Simulation summary

[DFT (r2SCAN)] spinel N4Si3: relative energy vs. the P63/m polymorph = 161.0 meV/atom
[MACE-MPA-0+D3(BJ) (machine-learned potential)] γ-Ge3N4 [Fd-3m]: relative energy vs. the P63/m polymorph = 77.39 meV/atom
[DFT (PBEsol)] As4Ge3 [I-43d]: relative energy vs. the P63/m polymorph = -33.78 meV/atom